{"compound": "amorphous Zn74Mg26 oxide", "method": "r2SCAN+rVV10", "remark": "a learned potential made the glass", "electronic dielectric constant": 3.89, "static dielectric constant": 11.7}
{"compound": "melt-quenched amorphous Ge31Sb11S58", "method": "r2SCAN+rVV10", "remark": "a learned potential made the glass", "electronic dielectric constant": 6.91, "static dielectric constant": 13.9}
{"compound": "melt-quenched amorphous (ZnO)0.699(Al2O3)0.075(SiO2)0.14(SnO2)0.086", "method": "r2SCAN+rVV10", "remark": "a learned potential made the glass", "electronic dielectric constant": 3.56, "static dielectric constant": 11.8}
{"compound": "Si₀.₈₁La₀.₁₄Al₀.₀₅OxNy glass (N/(N+O) = 0.19)", "method": "r2SCAN+rVV10", "remark": "a learned potential made the glass", "electronic dielectric constant": 2.89, "static dielectric constant": 7.59}
{"compound": "melt-quenched amorphous (TiO2)0.503(Nb2O5)0.17(SiO2)0.327", "method": "r2SCAN+rVV10", "remark": "a learned potential made the glass", "electronic dielectric constant": 4.08, "static dielectric constant": 16.4}
{"compound": "melt-quenched amorphous (HfO2)0.864(Al2O3)0.136", "method": "r2SCAN+rVV10", "remark": "a learned potential made the glass", "electronic dielectric constant": 4.05, "static dielectric constant": 16.1}
{"compound": "melt-quenched amorphous Zr0.51Si0.49O1.15N0.567", "method": "r2SCAN+rVV10", "remark": "a learned potential made the glass", "electronic dielectric constant": 4.40, "static dielectric constant": 16.2}
{"compound": "amorphous Al42Hf36Y22 oxide", "method": "r2SCAN+rVV10", "remark": "a learned potential made the glass", "electronic dielectric constant": 3.66, "static dielectric constant": 15.4}
{"compound": "melt-quenched amorphous (SiO2)0.758(Al2O3)0.168(B2O3)0.075", "method": "r2SCAN+rVV10", "remark": "a learned potential made the glass", "electronic dielectric constant": 2.26, "static dielectric constant": 4.54}
{"compound": "melt-quenched amorphous (Al2O3)0.56(B2O3)0.22(Y2O3)0.22", "method": "r2SCAN+rVV10", "remark": "a learned potential made the glass", "electronic dielectric constant": 2.99, "static dielectric constant": 10.1}
{"compound": "melt-quenched amorphous Si0.78Zr0.22O1.24N0.507", "method": "r2SCAN+rVV10", "remark": "a learned potential made the glass", "electronic dielectric constant": 3.28, "static dielectric constant": 8.55}
{"compound": "amorphous In50Zn50 oxide", "method": "r2SCAN+rVV10", "remark": "a learned potential made the glass", "electronic dielectric constant": 4.51, "static dielectric constant": 14.2}
{"compound": "melt-quenched amorphous Al0.51Si0.49O0.819N0.618", "method": "r2SCAN+rVV10", "remark": "a learned potential made the glass", "electronic dielectric constant": 3.20, "static dielectric constant": 7.59}
{"compound": "Si–Ti–O glass (30.7 at.% Si, 2.7 at.% Ti and 66.7 at.% O)", "method": "r2SCAN+rVV10", "remark": "a learned potential made the glass", "electronic dielectric constant": 2.25, "static dielectric constant": 4.14}
{"compound": "melt-quenched amorphous Si0.82B0.18O1.141N0.513", "method": "r2SCAN+rVV10", "remark": "a learned potential made the glass", "electronic dielectric constant": 2.64, "static dielectric constant": 4.82}
{"compound": "amorphous Ga38Bi36Te26 oxide", "method": "r2SCAN+rVV10", "remark": "a learned potential made the glass", "electronic dielectric constant": 4.42, "static dielectric constant": 22.5}